DFT results

formula & space group & theory & result \\
\hline
CaIr(BO3)2 & R-3 & DFT-r2SCAN & per-atom electron population of the occupied Ir(5d) states 6.7; iridium 5d band centre (filled states only, valence band top at zero) -2.98 eV; per-atom electron population of the occupied B(2p) states 1.0; boron 2p band centre (filled states only, valence band top at zero) -5.98 eV; per-atom electron population of the occupied O(2p) states 5.0; oxygen 2p band centre (filled states only, valence band top at zero) -4.42 eV \\
C13H13F2NO5 & P-1 & r²SCAN+rVV10 & per-atom electron population of the occupied N(2p) states 1.9; nitrogen 2p band centre (filled states only, valence band top at zero) -7.75 eV; per-atom electron population of the occupied F(2p) states 5.2; fluorine 2p band centre (filled states only, valence band top at zero) -5.76 eV \\
La2Ni2Ga3 & C2/m & DFT-r2SCAN & per-atom electron population of the occupied Ga(4s) states 1.1; centroid of the occupied Ga 4s PDOS (EF = 0) -6.66 eV; per-atom electron population of the occupied Ga(4p) states 2.2; centroid of the occupied Ga 4p PDOS (EF = 0) -2.91 eV \\
TmMnGe & P-62m & DFT-r2SCAN & per-atom electron population of the occupied Ge(4p) states 3.4; centroid of the occupied Ge 4p PDOS (EF = 0) -3.01 eV \\
La2Au4InGe3 & P-4m2 & DFT-r2SCAN & per-atom electron population of the occupied La(5d) states 2.1; centroid of the occupied La 5d PDOS (EF = 0) -2.65 eV; per-atom electron population of the occupied La(4f) states 0.2; centroid of the occupied La 4f PDOS (EF = 0) -1.94 eV; per-atom electron population of the occupied Au(5d) states 9.5; centroid of the occupied Au 5d PDOS (EF = 0) -5.25 eV \\
BaSn2IF5 & Pmma & DFT-r2SCAN & per-atom electron population of the occupied Ba(5p) states 5.9; barium 5p band centre (filled states only, valence band top at zero) -11.63 eV; per-atom electron population of the occupied Sn(5s) states 1.8; tin 5s band centre (filled states only, valence band top at zero) -4.20 eV; per-atom electron population of the occupied Sn(5p) states 1.0; tin 5p band centre (filled states only, valence band top at zero) -3.99 eV \\
Ni3Te2 & R32 & DFT-r2SCAN & per-atom electron population of the occupied Ni(3d) states 8.9; centroid of the occupied Ni 3d PDOS (EF = 0) -1.89 eV; per-atom electron population of the occupied Te(5s) states 1.8; centroid of the occupied Te 5s PDOS (EF = 0) -12.55 eV; per-atom electron population of the occupied Te(5p) states 4.3; centroid of the occupied Te 5p PDOS (EF = 0) -4.56 eV \\
MgGaCrO4 & P4_122 & r²SCAN+U & per-atom electron population of the occupied Ga(4s) states 0.5; gallium 4s band centre (filled states only, valence band top at zero) -6.37 eV; per-atom electron population of the occupied Ga(4p) states 0.8; gallium 4p band centre (filled states only, valence band top at zero) -4.36 eV; per-atom electron population of the occupied Cr(3d) states 4.1; chromium 3d band centre (filled states only, valence band top at zero) -1.99 eV \\
Mg6ZnGa & Amm2 & DFT-r2SCAN & per-atom electron population of the occupied Zn(3d) states 10; centroid of the occupied Zn 3d PDOS (EF = 0) -7.46 eV; per-atom electron population of the occupied Ga(4s) states 1.8; centroid of the occupied Ga 4s PDOS (EF = 0) -6.15 eV; per-atom electron population of the occupied Ga(4p) states 3.5; centroid of the occupied Ga 4p PDOS (EF = 0) -2.79 eV \\
Sr2NiB10 & Pbam & DFT-r2SCAN & per-atom electron population of the occupied Ni(3d) states 8.6; centroid of the occupied Ni 3d PDOS (EF = 0) -2.76 eV; per-atom electron population of the occupied B(2p) states 2.6; centroid of the occupied B 2p PDOS (EF = 0) -4.23 eV \\
Pd8Bi4S & Pmm2 & DFT-r2SCAN & per-atom electron population of the occupied S(3p) states 4.4; centroid of the occupied S 3p PDOS (EF = 0) -4.96 eV \\
TlPuTeO6 & Ima2 & r²SCAN+U & per-atom electron population of the occupied Tl(6s) states 1.9; thallium 6s band centre (filled states only, valence band top at zero) -2.88 eV; per-atom electron population of the occupied Tl(6p) states 0.4; thallium 6p band centre (filled states only, valence band top at zero) -2.56 eV; per-atom electron population of the occupied Pu(6d) states 1.6; plutonium 6d band centre (filled states only, valence band top at zero) -3.38 eV \\
Mn2AuI8 & C2/m & r²SCAN+U+rVV10 & per-atom electron population of the occupied Mn(3d) states 5.2; centroid of the occupied Mn 3d PDOS (EF = 0) -4.18 eV; per-atom electron population of the occupied Au(5d) states 9.4; centroid of the occupied Au 5d PDOS (EF = 0) -4.47 eV; per-atom electron population of the occupied I(5p) states 5.3; centroid of the occupied I 5p PDOS (EF = 0) -1.99 eV \\
La2FeSi3 & Fmmm & DFT-r2SCAN & per-atom electron population of the occupied Si(3p) states 3.0; centroid of the occupied Si 3p PDOS (EF = 0) -2.86 eV \\
Y8CAs3Se3 & R-3m & r²SCAN+rVV10 & per-atom electron population of the occupied Y(4d) states 2.0; per-atom electron population of the occupied C(2p) states 3.4; centroid of the occupied C 2p PDOS (EF = 0) -2.30 eV; per-atom electron population of the occupied As(4s) states 1.5; centroid of the occupied As 4s PDOS (EF = 0) -11.28 eV; per-atom electron population of the occupied As(4p) states 3.9 \\
Hf2AuIn & P4/mmm & DFT-r2SCAN & per-atom electron population of the occupied Hf(5d) states 3.1; centroid of the occupied Hf 5d PDOS (EF = 0) -2.13 eV; per-atom electron population of the occupied Au(5d) states 9.5; centroid of the occupied Au 5d PDOS (EF = 0) -5.41 eV; per-atom electron population of the occupied In(5s) states 1.0; centroid of the occupied In 5s PDOS (EF = 0) -6.38 eV \\
ordered ZnGa0.8Al0.2 & Pmmn & DFT-r2SCAN & per-atom electron population of the occupied Al(3p) states 2.5; centroid of the occupied Al 3p PDOS (EF = 0) -4.01 eV \\
Na2Ce2US6 & C2/m & r²SCAN+rVV10 & per-atom electron population of the occupied S(3p) states 4.7; sulfur 3p band centre (filled states only, valence band top at zero) -3.26 eV \\
XeTe4O4F20 & P-1 & r²SCAN+rVV10 & per-atom electron population of the occupied O(2p) states 4.8; oxygen 2p band centre (filled states only, valence band top at zero) -1.88 eV; per-atom electron population of the occupied F(2p) states 5.5; fluorine 2p band centre (filled states only, valence band top at zero) -2.95 eV \\
YPdCuSi2 & I-4m2 & DFT-r2SCAN & per-atom electron population of the occupied Y(4d) states 2.2; centroid of the occupied Y 4d PDOS (EF = 0) -2.71 eV; per-atom electron population of the occupied Pd(4d) states 9.3; centroid of the occupied Pd 4d PDOS (EF = 0) -4.07 eV; per-atom electron population of the occupied Cu(3d) states 9.7; centroid of the occupied Cu 3d PDOS (EF = 0) -3.56 eV \\
NaBaZrF7 & Pnma & DFT-r2SCAN & per-atom electron population of the occupied Ba(5p) states 6.0; barium 5p band centre (filled states only, valence band top at zero) -8.47 eV; per-atom electron population of the occupied Zr(4d) states 1.5; zirconium 4d band centre (filled states only, valence band top at zero) -2.77 eV; per-atom electron population of the occupied F(2p) states 5.7; fluorine 2p band centre (filled states only, valence band top at zero) -1.55 eV \\
Na4MgGe2S6 & C2 & DFT-r2SCAN & per-atom electron population of the occupied Ge(4s) states 1.2; germanium 4s band centre (filled states only, valence band top at zero) -9.35 eV; per-atom electron population of the occupied Ge(4p) states 2.3; per-atom electron population of the occupied S(3p) states 5.0; sulfur 3p band centre (filled states only, valence band top at zero) -1.87 eV \\
Sc3Ag2Al7 & R-3m & DFT-r2SCAN & per-atom electron population of the occupied Sc(3d) states 1.9; centroid of the occupied Sc 3d PDOS (EF = 0) -1.50 eV; per-atom electron population of the occupied Ag(4d) states 9.7; centroid of the occupied Ag 4d PDOS (EF = 0) -6.11 eV; per-atom electron population of the occupied Al(3p) states 2.5; centroid of the occupied Al 3p PDOS (EF = 0) -3.58 eV \\
Ca3Cu6Ga2 & Im-3m & DFT-r2SCAN & per-atom electron population of the occupied Cu(3d) states 9.8; centroid of the occupied Cu 3d PDOS (EF = 0) -3.19 eV; per-atom electron population of the occupied Ga(4s) states 1.5; centroid of the occupied Ga 4s PDOS (EF = 0) -6.69 eV; per-atom electron population of the occupied Ga(4p) states 3.2; centroid of the occupied Ga 4p PDOS (EF = 0) -2.61 eV \\